First-principles data

trigonal S4Te2Zr3 (space group P3m1)
functional: HSE06+D3(BJ)
remark: doubtful: it includes the strain energy of another functional's geometry
enthalpy of formation: -1.5 eV atom⁻¹

rhombohedral Bi2O4Sr3Te2 (space group R-3m)
functional: rVV10
enthalpy of formation: -1.8 eV atom⁻¹

rhombohedral Al5GaInP7 (space group R3m)
functional: DFT (LDA)
remark: doubtful: it includes the strain energy of another functional's geometry
enthalpy of formation: -0.5 eV atom⁻¹

cubic AgPt4U (space group F-43m)
functional: DFT (PBEsol)
remark: doubtful: the cells may be in different spin or electronic states, so their differences needn't come from the stated change
enthalpy of formation: -0.5 eV atom⁻¹

Cd5ZnS2Te4 (space group Cm)
functional: hybrid DFT (HSE06)
enthalpy of formation: -0.6 eV atom⁻¹

trigonal C5HfSi3W (space group P3m1)
functional: DFT (PBEsol)
enthalpy of formation: 0.1 eV atom⁻¹

Fe2AsTe (space group P63/mmc)
functional: MACE-MPA-0 (machine-learned potential)
enthalpy of formation: 0.1 eV atom⁻¹

rhombohedral CN3Ti2Zr2 (space group R-3m)
functional: DFT (PBEsol)
enthalpy of formation: -1.7 eV atom⁻¹

orthorhombic Ag2Rb2Se4Zr (space group C222)
functional: hybrid DFT (HSE06)
enthalpy of formation: -1.1 eV atom⁻¹

RuCo6Ni2 (space group Immm)
functional: DFT (r2SCAN)
remark: doubtful: two programs disagree under PBEsol
enthalpy of formation: 0.1 eV atom⁻¹

monoclinic C3H5AuClN (space group P21/m)
functional: r2SCAN+rVV10
remark: doubtful: it includes the strain energy of another functional's geometry
enthalpy of formation: -0.1 eV atom⁻¹

orthorhombic As2GaIn2P (space group Imm2)
functional: MACE-MPA-0 (machine-learned potential)
enthalpy of formation: -0.3 eV atom⁻¹